Calculated properties

We ran r²SCAN on Sr6PtZn2 [P21/c] and found that its net moment is 0.03 μB/atom.
When CoSn4Y2 [Amm2] is calculated with r²SCAN, the nearest neighbours (Co–Sn) is 2.43 Å, the nearest neighbours (Sn–Sn) is 2.94 Å and the nearest neighbours (Y–Sn) is 3.20 Å.
When GaAlBi2 [R3m] is calculated with r2SCAN+rVV10, the quadrupole coupling size (Al) is 0.186 MHz and the highest NQR line (Al) is 0.056 MHz.
We ran r2SCAN+rVV10 on OSbSe2Y [P4/nmm] and found that its mean Bader basin volume (Y) is 13.9 Å³, its mean Bader basin volume (Sb) is 22.5 Å³, its mean Bader basin volume (O) is 12.8 Å³ and its mean Bader basin volume (Se) is 31.2 Å³.
We ran r2SCAN+rVV10 shifted to the HSE06 gap on Br6LaNa2Tl [R3] and found that its onset of direct absorption at 1 per μm is 4.97 eV, its theoretical onset above band gap is 0.13 eV, its onset of direct absorption at 10 per μm is 5.57 eV, its direct absorption at 589 nm is 0.00 per μm and its efficiency of an ideal solar cell 0.5 μm thick by direct absorption is 0.0 %.
We ran r2SCAN+U+rVV10 on Cl6CoMnRb [P1] and found that its electron density of states mass is 8.2 m_e, its effective density of conduction states at 300 K is 5.8e+20 per cm³, its distance to the next conduction band of its spin is 2.25 eV, its hole mass is 8.7 m_e, its hole density of states mass is 8.2 m_e and its effective density of valence states at 300 K is 5.9e+20 per cm³.
When Fe2LuO4 [Pm] is calculated with r2SCAN+U shifted to the HSE06 gap, the refractive index at long wavelengths is 2.40, the electronic permittivity is 5.76, the refractive index at 589 nm is 1.95, the birefringence at long wavelengths is 0.541, the birefringence at 589 nm is 0.929 and the onset of direct absorption at 1 per μm is 1.58 eV.
When YIrIn4 [Cmcm] is calculated with r²SCAN, the energy of formation is -0.49 eV/atom.
When Ag14AuTe [Amm2] is calculated with r²SCAN, the volume is 18.0 Å³/atom.
When HfIn2Pd8 [C2/m] is calculated with r²SCAN, the states at Fermi level with spin-orbit coupling is 0.44 per eV per atom.
When Al2Cu3Y [P6/mmm] is calculated with r²SCAN, the unscreened plasma energy of free electrons is 5.46 eV, the least unscreened plasma energy over polarisations is 5.18 eV, the lowest plasmon is 14.54 eV, the plasmonic quality −ε1/ε2 at 633 nm is 0.53, the sunlight absorbed by an opaque piece is 40 % and the daylight through a 10 nm film is 46 %.
When In3La2Ru2 [P-1] is calculated with r²SCAN, the elastic constant (C44) is 40.5 GPa, the elastic constant (C55) is 60.6 GPa, the elastic constant (C66) is 26.6 GPa, the elastic constant (C14) is 0.2 GPa, the elastic constant (C15) is 2.4 GPa and the elastic constant (C16) is 14.2 GPa.
We ran r²SCAN on PY2 [Pnma] and found that its reflectance (450 nm) is 35 %, its reflectance (550 nm) is 36 %, its reflectance (633 nm) is 43 % and its reflectance (650 nm) is 43 %.
We ran r²SCAN on Al3Ni3Sc2Zr [Amm2] and found that its resistivity times mean free path along worst axis is 25.3 ×10⁻¹⁶ Ω m².
When Cd2KP3Zn2 [R-3m] is calculated with r²SCAN, the bulk modulus is 51 GPa.
When brannerite-type copper metavanadate [C2/m] is calculated with r²SCAN, the energy above hull is 8 meV/atom, the cohesive energy is 5.48 eV/atom and the density is 4.38 g/cm³.
When AuNb3 [Cmmm] is calculated with r²SCAN, the theoretical band gap with spin-orbit coupling is 0.00 eV. As measured, AuNb3 (A15, Pm-3n) has a band gap of 0 eV (a metal, no gap).
We ran r²SCAN on SrAg3Zn [P63/mmc] and found that its states at the Fermi level per eV per atom of its element (Sr 4d) is 0.56, its states at the Fermi level per eV per atom of its element (Ag 4d) is 0.032 and its states at the Fermi level per eV per atom of its element (Zn 3d) is 0.008.
We ran r2SCAN+U on EuMn(CO3)2 [R-3] and found that its magnetisation is 0.19 T.
When Li2O (lithium oxide) [P42/mnm] is calculated with r²SCAN, the nearest neighbours (Li–O) is 1.89 Å.
When BiIn2Pd8 [C2/m] is calculated with r²SCAN, the permittivity at 633 nm (ε1) is -6.5 and the permittivity at 633 nm (ε2) is 16.
We ran r²SCAN on AgCa2F6 [P42/mnm] and found that its energy of formation is -3.18 eV/atom.
When Br12La7N [R-3] is calculated with r2SCAN+rVV10, the mean Bader basin volume (La) is 23.7 Å³, the mean Bader basin volume (N) is 17.3 Å³ and the mean Bader basin volume (Br) is 37.5 Å³.
We ran r2SCAN+SOC on LiNbO3 [Pbcm] and found that its valence spin splitting is 0.00 meV, its valence spin splitting coefficient α is 0.00 eV Å, its conduction spin splitting is 0.00 meV and its conduction spin splitting coefficient α is 0.00 eV Å.
When CuHfZr [P4/mmm] is calculated with r²SCAN, the colour CIELAB (L*) is 78, the colour CIELAB (a*) is 3, the colour CIELAB (b*) is -7 and the colour CIELAB (C*) is 7.
When GeNZr2 [P63/mmc] is calculated with r²SCAN, the colour CIELAB (L*) is 78, the colour CIELAB (a*) is -1, the colour CIELAB (b*) is -2 and the colour CIELAB (C*) is 2.
When Mg3IrIn [P21/m] is calculated with r²SCAN, the mean Bader basin volume (Mg) is 6.5 Å³, the mean Bader basin volume (Ir) is 43.8 Å³ and the mean Bader basin volume (In) is 28.6 Å³.
When Rb2KMnH6 [Fm-3m] is calculated with r²SCAN, the magnetisation is 0.15 T.
We ran r2SCAN+rVV10 on CrPS4 (chromium thiophosphate) [C2/m] and found that its largest spin moment within a sphere is 2.48 μB.
When O6Pt2Rb3 [R-3] is calculated with r²SCAN, the field gradient Vzz (Rb) is 5.52 ×10²¹ V/m², the field gradient's asymmetry (Rb) is 0.86, the quadrupole coupling size (Rb) is 17.8 MHz and the highest NQR line (Rb) is 9.95 MHz.
When Cu2IrO6 [Pnnm] is calculated with r²SCAN, the nearest neighbours (Cu–O) is 1.85 Å and the nearest neighbours (Ir–O) is 1.88 Å.
We ran r²SCAN on Al2CoTa [P4/mmm] and found that its log moment slope with log volume is 3.37 and its hydrostatic bulk modulus is 169 GPa.